We ran DFT (r2SCAN) on Br$_{7}$Mg$_{2}$Rb$_{2}$Tl [I4/mmm] and found that its non-SOC r2SCAN band gap is 4.16 eV.